First-principles data

Compound  Space group  Functional  Remark  Electron effective mass [electron masses]
MgCd3S3Se  Cm  optB88-vdW  -  0.14
ScSi$_{2}$NbO$_{8}$  No. 119  DFT-r2SCAN  -  2.12
Ca4Se3Te  I4/mmm  DFT-r2SCAN  doubtful  0.39
RbRhTe$_{2}$  No. 166  DFT-r2SCAN  doubtful: two programs disagree under PBEsol  0.23
KRbSrCd$_{2}$S$_{4}$  No. 8  r2SCAN+D3(BJ)-ATM  -  0.30
CsLiMnTe$_{2}$  No. 119  PBEsol+U  not the ground state  0.68
CaPbSSe  No. 160  mTASK  doubtful  0.33
KMg$_{3}$ZnPAs$_{2}$  No. 25  LAK  -  0.28